Simulation summary

low-density amorphous structure of InGaZnO4 at 5.24 grams per cubic centimetre, Zn atom (neighbours O at 1.99, 2.03, 2.08 and 2.09 Å; H at 1.83 Å; nearest metal Zn at 2.93 Å; 1.83 Å from the defect) at interstitial H (charge -1; as H on metal; nearest metals Zn at 1.8 Å, In at 1.9 Å, Zn at 2.7 Å, Ga at 2.7 Å and In at 2.8 Å) by HSE06 ΔSCF on r2SCAN geometries (remark: not checked against measurements; a learned potential made the glass; usually not the lowest form at this charge; includes a lasting rearrangement of the glass; without the cell's charged background, about 0.2 eV higher per unit of positive charge) → Zn 2p XPS binding energy shift vs. the mean over Zn atoms in the defect-free film -0.41 eV